First-principles data

When a titanium-for-aluminum substitution in wurtzite AlN (No. 186) (charge -1, spin 1, about C3v symmetry, nucleus: Ti with 4 N at 2.07 to 2.22 Å, part of the defect and with the most spin) is calculated with r2SCAN on HSE06 geometries (remark: transition-metal guests' couplings missed their lab check; the orbital term is left out, and may be large; in a test radical the isotropic part was over 25% off the all-electron value), the ⁴⁷Ti anisotropic hyperfine coupling b (A∥ = a + 2b) is -4.09 MHz. When a titanium-for-hafnium substitution neighboring hydrogen in an interstitial position in HfO4Zr (No. 7) (polar orthorhombic phase, Hf and Zr in alternate (001) planes, charge -3, spin 1, about C1 symmetry, nucleus: Ti with 7 O at 2.18 to 2.42 Å, part of the defect and with the most spin) is calculated with r2SCAN on HSE06 geometries (remark: transition-metal guests' couplings missed their lab check; the orbital term is left out, and may be large; in a test radical the isotropic part was over 25% off the all-electron value), the ⁴⁷Ti anisotropic hyperfine coupling b (A∥ = a + 2b) is -1.74 MHz. When a titanium-for-magnesium substitution neighboring the oxygen vacancy in MgO (No. 225) (charge 0, spin 1, about C4v symmetry, nucleus: Ti with 5 O at 2.14 to 2.27 Å, part of the defect and with the most spin) is calculated with r2SCAN on HSE06 geometries (remark: transition-metal guests' couplings missed their lab check; the orbital term is left out, and may be large; in a test radical the isotropic part was over 25% off the all-electron value), the ⁴⁷Ti anisotropic hyperfine coupling b (A∥ = a + 2b) is -7.09 MHz. When a nitrogen-for-oxygen substitution neighboring a nitrogen-for-oxygen substitution in anatase O2Ti (No. 141) (charge +1, spin 1/2, about Cs symmetry, nucleus: Ti with 4 O at 1.84 to 1.93 Å and 2 N at 1.90 to 2.23 Å, 2.23 Å from the atom with the most spin) is calculated with DFT-HSE06 (remark: hardly checked against measurements for such a metal; this charge is never the stable one; the orbital term is left out, and may be large), the ⁴⁷Ti anisotropic hyperfine coupling b (A∥ = a + 2b) is 0.40 MHz. We ran PBEsol on HSE06 geometries on a titanium-for-lanthanum substitution in A-type La2O3 (charge 0, spin 1/2, about Cs symmetry, nucleus: Ti with 4 O at 1.91 to 2.03 Å, part of the defect and with the most spin) (remark: transition-metal guests' couplings missed their lab check; the orbital term is left out, and may be large) and found that its ⁴⁷Ti anisotropic hyperfine coupling b (A∥ = a + 2b) is 13.2 MHz. When a rhenium-for-titanium substitution in antiferrodistortive O3SrTi (charge 0, spin 3/2, about C4h symmetry, nucleus: Ti with 6 O at 1.93 to 1.96 Å, 3.92 Å from the atom with the most spin, mean of 6 alike) is calculated with PBEsol on HSE06 geometries (remark: hardly checked against measurements for such a metal; some of the distortion may be the host's own; the orbital term is left out, and may be large), the ⁴⁷Ti anisotropic hyperfine coupling b (A∥ = a + 2b) is -0.21 MHz. When a silicon-on-carbon antisite neighboring a titanium-for-silicon substitution in 4H-CSi (4H polytype, charge +1, spin 1/2, on the quasi-cubic site of C and the quasi-cubic site of Si, about C3v symmetry, nucleus: Ti with 4 C at 1.97 to 2.16 Å and 4 Si at 2.49 to 2.57 Å, part of the defect, 2.49 Å from the atom with the most spin) is calculated with DFT-HSE06 (remark: transition-metal guests' couplings missed their lab check; the orbital term is left out, and may be large), the ⁴⁷Ti anisotropic hyperfine coupling b (A∥ = a + 2b) is -6.44 MHz. When a titanium-for-boron substitution in zinc-blende BN (charge -1, spin 1, about Td symmetry, nucleus: Ti with 4 N at 1.89 Å, part of the defect and with the most spin) is calculated with DFT-HSE06 (remark: transition-metal guests' couplings missed their lab check; the orbital term is left out, and may be large), the ⁴⁷Ti anisotropic hyperfine coupling b (A∥ = a + 2b) is 0.00 MHz. We ran DFT-HSE06 on a phosphorus-for-silicon substitution neighboring a titanium-for-hafnium substitution in zircon-type HfO4Si (charge -3, spin 1, about C1 symmetry, nucleus: Ti with 7 O at 2.10 to 2.44 Å, part of the defect and with the most spin) (remark: transition-metal guests' couplings missed their lab check; the orbital term is left out, and may be large) and found that its ⁴⁷Ti anisotropic hyperfine coupling b (A∥ = a + 2b) is -4.73 MHz.